Ti<sub>4</sub>Bi<sub>3</sub>Sb (space group R3, No. 146) by MS-PBEl (remark: doubtful: it includes the strain energy of another functional's geometry) => energy of mixing from TiBi and TiSb in the P213 structure 4.754 meV/atom